Computed values

cubic aluminum (Fm$\bar{3}$m), step along [011] on the (100) surface, unreconstructed, monatomic step, from vicinal (5 $\bar{1}$ 1), terrace width 7.1 Å
functional: r2SCAN+rVV10 on rescaled PBEsol geometries
remark: such dipoles came out smaller than the few measured ones
dipole moment per step-edge period μ$_{step}$ (positive for a work function decrease): 0.045 D

nickel disilicide, A step (close-packed, with a square microfacet) on the (111) surface, fluorite structure, unreconstructed, Si-Ni-Si trilayer-terminated terraces, single-layer step, vicinal (112) surface, terrace width 8.8 Å, most stable edge termination in PBEsol at mid-range chemical potentials, lowest-coordinated atom 5-fold Si, stoichiometric
functional: RPBE on rescaled PBEsol geometries
remark: such dipoles came out smaller than the few measured ones
dipole moment per step-edge period μ$_{step}$ (positive for a work function decrease): -0.207 D